DFT results

- amorphous indium gallium oxide with an atomic In:Ga ratio of 3:1, In atom (bonded to 5 O; 3.30 Å from the defect) at an O vacancy (charge 0; the missing O was bonded to 4 In; nearest metals In at 1.8 Å, In at 2.0 Å, In at 2.4 Å, In at 2.6 Å and In at 3.3 Å): r2SCAN (remark: such values missed their lab check, which had only other elements; a learned potential made the glass; it may ionize in a larger cell) ¹¹⁵In quadrupole coupling C_Q (eQV_zz/h) -287 MHz, electric field gradient asymmetry parameter 0.43
- anatase TiO2, Ni(Ti) center, charge +1, spin 1/2, about Cs symmetry, nucleus: Ti with 6 O at 1.87 to 2.39 Å, 2.39 Å from the atom with the most spin: r2SCAN on HSE06 geometries (remark: hardly checked against measurements for such a metal; a lower, rearranged state exists; in a test radical the isotropic part was over 25% off the all-electron value) ⁴⁷Ti isotropic hyperfine coupling constant 1.71 MHz, axial component of the ⁴⁷Ti hyperfine tensor, (A∥ − a_iso)/2 0.07 MHz
- hydroxylated α-cristobalite SiO2(101) (single silanols, 4.9 OH/nm²), band of the rock of CH3 bonded to Si (the highest in wavenumber of 3 such; 3 modes per cell) at the reacting site before the step O-SiMe3* + HfCl4 → O-HfCl3* + SiMe3Cl (earlier: SiMe3(NMe2) binds at O-H and loses NMe2 as HNMe2), computational cell 1.6 nm² in area: r2SCAN+rVV10 (remark: such values missed their lab check in r2SCAN+rVV10) ν̃_harm of the band's lowest-wavenumber component 852 1/cm, harmonic frequency ω of the band's highest-frequency mode 875 1/cm, ν̃_harm (E ⊥ surface) 875 1/cm, harmonic frequency for in-plane polarization 855 1/cm
- amorphous gallium zinc oxide with an atomic Ga:Zn ratio of 1:5, Zn atom (bonded to 4 O; 3.29 Å from the defect) at interstitial H (charge +1; as a hydroxyl; nearest metals Zn at 2.4 Å, Zn at 2.4 Å, Zn at 2.5 Å, Zn at 2.5 Å and Zn at 2.7 Å): HSE06 on r2SCAN geometries (remark: such values missed their lab check; a learned potential made the glass; the sign means little, as η is near 1) ⁶⁷Zn C_Q -25.3 MHz
- the reaction Ru(CO)4* + O* → Ru(CO)3* + CO2* on Ru(0001) precovered with 10.1 O per nm², 1.59 nm² cell: harmonic transition-state theory on rev-vdW-DF2 (remark: this method missed its lab check on clean surfaces' barriers; a ligand is bound by another atom than usual; the barrier may be too high, as the path starts above the reactants' lowest state; the barrier may be too low, as DFT didn't follow the whole path; DFT didn't follow the whole path; may be too fast, as any rise to the separated fragments isn't counted) 200 °C forward rate constant per site at unit coverages, log10(k/s⁻¹) -9.5, 300 °C forward rate constant per site at unit coverages, log10(k/s⁻¹) -5.4, 400 °C forward rate constant per site at unit coverages, log10(k/s⁻¹) -2.5
- a free-standing (110) film of 6 cation layers cut from rutile (P42/mnm) GeO2, 2×1 cell, bare, doped with 1 Si for Ge per 36 Å² cell, dopants in the outermost cation layer: PBEsol on r2SCAN+rVV10 geometries (remark: not checked against measurements) solution energy (taking up α-cristobalite and giving off rutile GeO2) 0.600 eV per Si, change in vacuum-level offset upon doping (face nearer the dopants minus far face) 0.13 eV
- SrTiO3 in the perovskite structure with 6 Ca and 6 Hf substituting for Sr and Ti, respectively, per 8 f.u., stress-free P1 structure, one SQS configuration, axes of the pseudocubic cell with a ≤ b ≤ c: LDA (remark: not checked against measurements; the perovskite cell's tilts and polarity may come from its cation order) average bond angle at anions shared by neighboring octahedra 149.2 °, largest cell-angle deviation Δθ_max from 90° 1.5 °
- Ga2O3 with an amorphous structure, O atom (neighbours Ga at 1.87 Å (which has 4 O), Ga at 1.91 Å (4 O), Ga at 1.92 Å (3 O); 3.22 Å from the defect) at an O vacancy (charge 0; the missing O was bonded to 3 Ga; nearest metals Ga at 1.4 Å, Ga at 1.7 Å, Ga at 2.5 Å, Ga at 3.3 Å and Ga at 3.4 Å): HSE06 ΔSCF on r2SCAN geometries (remark: not checked against measurements; a learned potential made the glass) O 1s core-level binding energy shift relative to the O average in the defect-free film 0.14 eV